DFT results

formula	space group	case	functional	remark	result
Ca2Zn3In	Cm	Hg substituting for In, 1 in 4	BEEF-vdW	-	DOS within ~0.4 eV of E_F 0.511 states/eV per atom
V4C2Si	Cmcm	neutral Va_V (3-fold site), supercell size: 42 atoms, reference: pure elements	MACE-MPA-0 (machine-learned potential)	-	E_form 3.16 eV
Ba2BiI	R-3m	-	DFT-PBEsol	without LO-TO splitting	highest Γ-point phonon frequency 102 1/cm
SrTiSn3(11-20) surface	P63/mmc	6.9 Å thin film	DFT-HSE06	-	DOS within ~0.2 eV of E_F 0.543 states/eV per atom